First-principles data

Q: What does DFT-LDA give for the (010) facet of orthorhombic ordered BaSn<sub>0.5</sub>Ge<sub>0.5</sub> [Amm2, no. 38] (thickness t = 10.3 Å)?
A: The density of states within about 0.2 eV of the Fermi level is 0.717 states/eV per atom.

Q: What does HSE give for the (10-10) facet of hexagonal Zr<sub>3</sub>Co<sub>2</sub>PtAl<sub>3</sub> [P-62m, no. 189] (thickness t = 18.0 Å)?
A: The density of states within about 0.2 eV of the Fermi level is 0.499 states/eV per atom.

Q: What does r²SCAN give for the (110) surface of Rh3Pt [P4/mmm] (5.7 Å film) (remark: doubtful)?
A: The density of states within about 0.2 eV of the Fermi level is 1.410 states/eV per atom.

Task: estimate the r²SCAN result for the (110) surface of Sc3AuAl2 [P4/mmm] (7.2 Å film).
Answer: density of states within about 0.2 eV of the Fermi level 0.851 states/eV per atom

Q: What does GGA-PBEsol give for the (11-20) facet of hexagonal hafnium disilicide [P6<sub>2</sub>22, no. 180] (thickness t = 10.6 Å)?
A: The density of states within about 0.2 eV of the Fermi level is 0.521 states/eV per atom.

Task: estimate the GGA-PBEsol result for the (101) facet of tetragonal CsRu<sub>2</sub>As<sub>2</sub> [I4/mmm, no. 139] (thickness t = 3.9 Å) (remark: doubtful).
Answer: density of states within about 0.2 eV of the Fermi level 1.030 states/eV per atom

Task: estimate the GGA-PBEsol result for a (010)-oriented film of Al<sub>2</sub>Cu (thickness ≈ 8 Å, indexed as {110} in the underlying cubic cell, Co substituted for the outermost Cu) (remark: doubtful).
Answer: density of states within about 0.2 eV of the Fermi level 0.455 states/eV per atom

Task: estimate the r²SCAN result for the (110) facet of tetragonal BaInP [P4/nmm, no. 129] (thickness t = 9.6 Å).
Answer: density of states within about 0.2 eV of the Fermi level 0.241 states/eV per atom

Q: What does r²SCAN give for tetragonal PuPt<sub>2</sub>Si<sub>2</sub> [P4/nmm, no. 129] (remark: not the ground state)?
A: The density of states within about 0.2 eV of the Fermi level is 0.700 states/eV per atom, the spin polarisation near the Fermi level is 32.17 % and the largest spin moment on one atom is 5.021 μB.

Task: estimate the r²SCAN+D3(BJ) result for the (11-20) facet of rhombohedral Y<sub>4</sub>RuCu<sub>2</sub>Zn [R-3m, no. 166] (thickness t = 4.9 Å).
Answer: density of states within about 0.2 eV of the Fermi level 0.846 states/eV per atom

Task: estimate the HISS result for the (11-20) facet of rhombohedral BaPd<sub>2</sub>Au [R-3m, no. 166] (thickness t = 11.6 Å).
Answer: density of states within about 0.2 eV of the Fermi level 0.290 states/eV per atom

Task: estimate the GGA-PBEsol result for the (110) facet of tetragonal Sc<sub>2</sub>Au<sub>3</sub>Ag [P4mm, no. 99] (thickness t = 5.0 Å).
Answer: density of states within about 0.2 eV of the Fermi level 0.853 states/eV per atom

Task: estimate the SOGGA result for the (10-10) facet of trigonal Mg<sub>2</sub>Y<sub>3</sub>In [P-3m1, no. 164] (thickness t = 9.1 Å).
Answer: density of states within about 0.2 eV of the Fermi level 1.190 states/eV per atom

Task: estimate the mBEEF result for tetragonal MgNbCo<sub>2</sub> [P4/mmm, no. 123].
Answer: density of states within about 0.2 eV of the Fermi level 0.552 states/eV per atom, mean Fermi velocity 3.712 10⁵ m/s, spin polarisation near the Fermi level 17.36 % and largest spin moment on one atom 1.105 μB

Q: What does HSE give for the (100) facet of tetragonal YZrAs [I4/mmm, no. 139] (thickness t = 8.1 Å)?
A: The density of states within about 0.2 eV of the Fermi level is 0.680 states/eV per atom.

Q: What does BLYP give for the (001) facet of tetragonal CaNi<sub>4</sub>Ge<sub>6</sub> [I-42m, no. 121] (thickness t = 13.1 Å)?
A: The density of states within about 0.2 eV of the Fermi level is 0.445 states/eV per atom.

Q: What does r²SCAN give for the (11-20) facet of hexagonal UHg<sub>2</sub> [P6/mmm, no. 191] (thickness t = 12.7 Å)?
A: The density of states within about 0.2 eV of the Fermi level is 0.893 states/eV per atom, the spin polarisation near the Fermi level is 17.59 % and the largest spin moment on one atom is 3.139 μB.

Task: estimate the r²SCAN result for BaAuIn3 [I4mm].
Answer: density of states within about 0.2 eV of the Fermi level 0.384 states/eV per atom

Task: estimate the GGA-PBEsol result for the (100) surface of TaIr [I41/amd] (9.7 Å film).
Answer: density of states within about 0.2 eV of the Fermi level 0.803 states/eV per atom

Q: What does HSE give for the (010) facet of monoclinic CaMg<sub>5</sub>Sn<sub>6</sub> [C2/m, no. 12] (thickness t = 21.5 Å)?
A: The density of states within about 0.2 eV of the Fermi level is 0.388 states/eV per atom.

Task: estimate the r²SCAN result for a (110)-oriented film of SrCa<sub>2</sub>Al (around 8 Å in thickness, indices relative to the ordered structure's axes, outermost Ca exchanged for Y).
Answer: density of states within about 0.2 eV of the Fermi level 1.155 states/eV per atom

Task: estimate the GGA-PBEsol result for the (110) surface of Cr3Si4 [I4/mmm] (8.5 Å film).
Answer: density of states within about 0.2 eV of the Fermi level 0.526 states/eV per atom

Task: estimate the HSE result for Mo4C3 [R3m].
Answer: density of states within about 0.2 eV of the Fermi level 0.391 states/eV per atom

Task: estimate the r²SCAN+D3(BJ)-ATM result for tetragonal ScTaGa [P4/nmm, no. 129].
Answer: density of states within about 0.2 eV of the Fermi level 0.402 states/eV per atom